First-principles data

1. YMg$_5$Ir [Cmcm, orthorhombic]: r2SCAN real relative permittivity (n² − k²) at 633 nm -11, ε$_2$ at 633 nm 16
2. Sc2RhCu [Pmma]: r2SCAN real relative permittivity (n² − k²) at 633 nm -5.7, ε$_2$ at 633 nm 9.2
3. U2SbO2 [I4/mmm]: r2SCAN real relative permittivity (n² − k²) at 633 nm 4.8, ε$_2$ at 633 nm 8.6
4. Sr$_2$Ag$_3$Sn [Cm, monoclinic]: r2SCAN real relative permittivity (n² − k²) at 633 nm -0.26, ε$_2$ at 633 nm 20
5. CaLaRhCu [Amm2, orthorhombic]: r2SCAN real relative permittivity (n² − k²) at 633 nm -1.9, ε$_2$ at 633 nm 19
6. WNi [P2$_1$/m, monoclinic]: r2SCAN real relative permittivity (n² − k²) at 633 nm 4.3, ε$_2$ at 633 nm 25
7. Sr3Pt8Sn [R3m]: r2SCAN real relative permittivity (n² − k²) at 633 nm 3.0, ε$_2$ at 633 nm 25
8. Ca$_2$Ag$_3$Ge$_2$ [C2/m, monoclinic]: r2SCAN real relative permittivity (n² − k²) at 633 nm -2.2, ε$_2$ at 633 nm 17